Computed values

[CCSD(T) with measured sublimation enthalpies] the reaction WCl5(g) + 5 Zn(C2H5)2(g) → W(s) + 5 Zn(C2H5)Cl(g) + 5 C2H4(g) + 5/2 H2(g): enthalpy of reaction at 298 K = -1.33 eV
[HISS + transition-state theory with a kT/h prefactor] a Ge dangling bond (backed by two Ge and one O) near the interface of Al2O3 on Ge(001), 0.3 Å into the Ge from interface 2, the lower (001) face of Ge against Al2O3, total charge 0, reaction: Ge-H + HF → Ge-F + H2 (remark: one path at one site in one model; the products have a lower arrangement; not checked against measurements): log10 of the ZPE-corrected reverse rate constant in s⁻¹ at 125 °C = 4.3, log10 of the ZPE-corrected reverse rate constant in s⁻¹ at 400 °C = 8.1
[harmonic transition-state theory on rev-vdW-DF2] the reaction Mo(CH2CHCH2)Cp(CO)2* + O* → Mo(cyclo[CCHCHCHCH])(CH2CHCH2)(CO)2* + OH* on Mo(111) (remark: this method missed its lab check on barriers): log10 of the forward rate constant in s⁻¹ at 200 °C, per site at unit coverages = 6.4, log10 of the forward rate constant in s⁻¹ at 300 °C, per site at unit coverages = 7.6, log10 of the forward rate constant in s⁻¹ at 400 °C, per site at unit coverages = 8.4, lg(k_rev/s⁻¹) at 300 °C, site-normalised, unit coverages = 11.3
[r2SCAN+rVV10] orthorhombic (Pca2_1) Hf0.5Zr0.5O2(001) ferroelectric capacitor with Ta-terminated TaC(111) electrodes at zero bias, 8 cation planes thick, ordered alloy, rock-salt TaC strained to fit the film, abrupt single-domain model, polarization counted from cubic fluorite, polarized from bottom to top, with one O moved from the film's outermost layer into the electrode at the bottom interface, one per 79 Å², neutral cell (remark: not checked against measurements): optimized distance between the moved O and the nearest C atom = 1.40 Å
[r2SCAN on r2SCAN+rVV10 geometries] monoclinic HfO2(-111) hydroxylated to 2.3 bridged and 2.3 terminal OH groups/nm², surface Hf atom (bonded to 5 O, and to O of the adsorbate; 1.5 Å below the adsorbate-free surface's top heavy atom) beside intact adsorbed HCHO, coverage 0.76 per nm² (remark: a bond of the surface opens): Bader charge on Hf in the ground state = 2.67 e, Bader charge on Hf in the core-hole state, including the charge of the hole = 2.83 e
[B2GP-PLYP-D3(BJ)//ωB97X-D3(BJ)] gas-phase dissociation SbMe2(NiPr2) → SbMe2 + NiPr2 (remark: not checked against measurements): 0 K bond dissociation energy = 2.22 eV
[HSE06] HfZrO4 (Cmmm), Pt on Hf's site (remark: a charge may not be stable): zero-phonon transition energy for hole capture by the q = -1 defect = 3.30 eV, dFC (hole capture, initial charge state -1) = 1.69 eV, mean phonon energy of the q → q + 1 hole-capture transition with q = -1 = 58 meV, Huang–Rhys factor (lower bound) for hole capture in the -1 charge state = 29.0, classical hole capture barrier from the configuration coordinate diagram (initial charge -1) = 0.38 eV, emission maximum assuming radiative hole capture by a center of charge -1 = 1.61 eV
[r2SCAN] monoclinic zirconia, Nb–Ca complex (Nb_Zr–Ca_Zr), in its lowest form at each charge (remark: the pair may not be bound; the supercell may bias an open shell's anisotropy; not checked against measurements): P_min (q = -3, EF at VBM), lowest principal value of the elastic dipole tensor Pij (P > 0 for expansion) = 6.2 eV, P2 (principal elastic dipole components ordered P1 ≤ P2 ≤ P3, positive = expansive), q = -3, EF = E_VBM = 9.2 eV, largest elastic dipole eigenvalue at charge -3, Fermi energy at the valence-band maximum (positive if the lattice expands) = 20.9 eV
[r2SCAN+rVV10] MgCp2 adsorbed on GaN(0001), with OH on three in four of the top Ga atoms and H2O on the rest, coverage 0.95 per nm², intact (remark: partly dissociated, with a bond stretched by over 18%; the gap nearly closes, so it's sensitive to the cell and method; the slab has an unscreened polarization field; the surface is metastable, as it has a lower form; a bond of the surface opens): surface deformation energy = 1.49 eV, deformation energy of the adsorbate = 3.22 eV, ΔE_int of the deformed adsorbate and slab = -5.68 eV, nonlocal dispersion contribution to the adsorption energy = -0.58 eV
[r2SCAN+rVV10] cation-codoped polar orthorhombic ZrO2 containing La (12.5% of cation sites) and Mo (6.25% of cation sites), stress-free, one quasi-random Zr26La4Mo2O64 cell, single domain, axis 1 the long one and 3 along the polarization as counted from fluorite: clamped-ion piezoelectric stress constant e33 = 0.59 C/m2, e33, ionic part = -2.74 C/m2, elastic constant C33 without internal-strain relaxation = 403 GPa
[RPBE] cadmium telluride (F-43m), in biaxial tension in (100), equal strains in the plane, free along its normal (remark: past the first instability in r2SCAN): average biaxial true stress at 20% equibiaxial strain = 5.24 GPa, average biaxial true stress at 22% equibiaxial strain = 5.72 GPa, average biaxial true stress at 24% equibiaxial strain = 6.16 GPa, average biaxial true stress at 26% equibiaxial strain = 6.51 GPa, average biaxial true stress at 27% equibiaxial strain = 6.62 GPa, average biaxial true stress at 27.5% equibiaxial strain = 6.59 GPa
[RPBE on rescaled r2SCAN geometries] ruthenium aluminide (Pm-3m), interstitial-interstitial C–N complex, CsCl type structure, 108-site supercell, 3.61 Å apart, sharing 1 host neighbour, C beside 2 Al and 4 Ru, N beside 2 Al and 4 Ru (remark: not checked against measurements): binding energy Eb (positive values indicate an attractive interaction) = -0.053 eV
[r2SCAN] cobalt monosilicide (P2_13), He interstitial, under 1 bar of He, if no compound forms (remark: not checked against measurements): log₁₀ solubility of He (He/host atomic ratio) at 100 °C = -88.6, log₁₀ solubility of He (He/host atomic ratio) at 400 °C = -51.8, log₁₀ solubility of He (He/host atomic ratio) at 800 °C = -34.8
[r2SCAN+rVV10 on rev-vdW-DF2 geometries] (111) face of bare nickel, ordered monolayer of the phosphonic acid C6H7O3P (R-PO(OH)2 → RPO3* + H2, R = phenyl), 3.21 molecules per nm², 1 per cell (remark: not checked against measurements): grafting energy per molecule from the vapour onto the ungrafted surface (favourable when negative) = -1.65 eV, substrate workfunction (WF) before SAM deposition = 5.01 eV
[HSE06 ΔSCF on r2SCAN+rVV10 geometries] silanol-terminated SiO2 (α-cristobalite, (101) face) with 4.9 single ≡Si–OH sites per nm², C atom (bonded to 3 H and C; one of 6 alike) of intact adsorbed Ga(iPr)3, coverage 0.61 per nm² (remark: not checked against measurements): core-level C 1s binding-energy shift (relative to C bonded to 3 H and C in gaseous Ga(iPr)3, a mean over 6 such atoms) = -0.85 eV
[r2SCAN+rVV10 with PBEsol's Born charges and ε∞] anatase TiO2 supercell of 16 formula units with 1 Ti replaced by La and 1 Li added interstitially, lowest arrangement found, stress-free, space group P1, the ideal anatase cell's axes a ≤ b, single domain at 0 K and fixed strain (remark: this method missed its lab check; the cell is polar, so this may be a frozen ferroelectric's response): differential permittivity along b averaged over fields from −1 to +1 MV/cm = 50.7, induced polarisation along the b axis at 1 MV/cm, in the stiffer sense = 4.38 μC/cm2, stored energy density at 1 MV/cm along the b axis for the stiffer field polarity = 2.18 J/cm³, P_ind along b at 1 MV/cm (softer field polarity) = 4.42 μC/cm2, Wst (1 MV/cm, E ∥ b, softer sense) = 2.20 J/cm³
[G0W0@ωB97X-D3(BJ)//ωB97X-D3(BJ)] gaseous TaBr, name: tantalum monobromide (remark: not checked against measurements; a ground state's spin is unsure): binding energy of occupied level 1, counted from the highest, with levels of like energy grouped = 7.0 eV, binding energy of occupied level 2, counted from the highest, with levels of like energy grouped = 7.8 eV, binding energy of occupied level 3, counted from the highest, with levels of like energy grouped = 8.2 eV, binding energy of occupied level 4, counted from the highest, with levels of like energy grouped = 11.3 eV, binding energy of occupied level 5, counted from the highest, with levels of like energy grouped = 12.5 eV, binding energy of occupied level 6, counted from the highest, with levels of like energy grouped = 23.8 eV
[PBEsol] single tungsten adatom at the B-type step edge, with its triangular microfacet, on magnesium (0001) (remark: the adatom is metastable, as it's lower once it enters or rearranges the surface; functionals disagree on its spin): ΔE(terrace → step foot) = -1.278 eV
[ωB97M-V//ωB97X-D3(BJ)] gas-phase ReF6 + TiCl4 ligand-exchange product complex before dissociation into ReClF5 and TiCl3F, doublet (remark: not checked against measurements; strong spin-orbit coupling is left out): enthalpy relative to the separated reactants at 298 K = -26.7 kJ mol⁻¹
[DD-RSH-CAM] 3R-molybdenum disulfide (R3m), K-for-Mo substitution: shortest K–S separation, defect charge 0 = 2.62 Å, displacement of K from the lattice site in charge state 0 = 0.86 Å, shortest K–S separation, defect charge -1 = 2.70 Å, displacement of K from the lattice site in charge state -1 = 0.11 Å, shortest K–S separation, defect charge -2 = 2.68 Å, displacement of K from the lattice site in charge state -2 = 0.20 Å
[r2SCAN molecular dynamics] bare Ge(100) p(2x2) slab with tilted dimers, one impact of a neutral 15 eV Ar atom, incident along the normal, on a line that passes 1.00 Å from Ge 1.6 Å below the top and 1.57 Å from Ge 3.0 Å below the top, slab at 0 K (remark: one trajectory, not a mean): total kinetic energy of the atoms remaining at the end of the 549 fs trajectory = 3.00 eV, ΔE_pot(t_end = 549 fs) = 4.81 eV, cumulative energy removed by heat-bath damping at the end of the run (t = 549 fs) = 3.40 eV
[ωB97X-D3(BJ)] gas-phase MoCl4 + Al(C2H5)3 ligand-exchange product complex before dissociation into Mo(C2H5)Cl3 and Al(C2H5)2Cl, triplet: Mo–Cl distance (bond broken in the reaction) = 2.52 Å, Mo-Cl MBO (bond broken on reaction) = 0.56, Al–C distance (bond broken in the reaction) = 4.71 Å, Al-C MBO (bond broken on reaction) = 0.00, Mo-C bond distance (bond that forms during the reaction) = 2.06 Å, Mayer bond index of the Mo-C bond that the reaction creates = 1.08
[r2SCAN+rVV10] initially bare α-Al2O3(1-102), after replacing 0.8 O per nm² by S, 1.22 nm² cell: ΔE_vac vs. the unmodified surface (referenced to the potential deep in the slab) = 0.40 eV
[HISS] O replacing N near the interface between pseudomorphic Al0.25Ga0.75N and the GaN(0001) substrate, 3.4 Å into the Al0.25Ga0.75N from interface 1, the Ga face, (0001), of GaN against Al0.25Ga0.75N (remark: one site in one model; shallow levels aren't counted): lowest-energy charge state over the entire GaN bandgap = 1 e